Calculated properties

Task: estimate the MACE-MPA-0 (machine-learned potential) result for a neutral vacancy on the zinc sublattice (V_Zn) (6-fold site) in monoclinic LaTi2Zn9 (C2/m, No. 12) (36-atom simulation cell, with respect to the elemental phases).
Answer: formation energy 1.32 eV

Task: estimate the DFT (PBEsol) result for a (110)-oriented tetragonal V5Mo3 surface (P4/mmm, No. 123) (slab thickness = 10.7 Å).
Answer: surface energy 2.85 J/m²

Q: What does r²SCAN+rVV10 give for H substituting for O in BaMnCO3F2 (P63/m) (1 in 18)?
A: The net spin moment of the cell is 31 μB and the largest spin moment on one atom is 4.316 μB.

Task: estimate the SOGGA result for hafnium-site titanium (Ti_Hf) in trigonal HfZrSn (P31m, No. 157) (1 in every 9 substituted).
Answer: substitution energy -0.04 eV

Task: estimate the DFT (PBEsol) result for phosphorus-site silicon (Si_P) (8-fold site) in monoclinic Sr3Cd2P4 (C2/m, No. 12) (1 in every 16 substituted) (remark: doubtful).
Answer: net spin moment of the cell 0.195 μB and largest spin moment on one atom 0.016 μB

Task: estimate the DFT (PBEsol) result for the (100) surface of Ta2Ge (Pnma) (6.8 Å film).
Answer: surface energy 3.10 J/m²

Q: What does DFT (LDA) give for a two-dimensional (2D) nanosheet of rhombohedral PtSSe (R-3m, No. 166) (2 ML)?
A: The calculated smallest direct gap is 1.343 eV.

Task: estimate the BLYP result for manganese-site rhenium (Re_Mn) in tetragonal VMnAl2 (P4/mmm, No. 123) (1 in every 8 substituted) (remark: doubtful: it includes the strain energy of another functional's geometry).
Answer: substitution energy 0.42 eV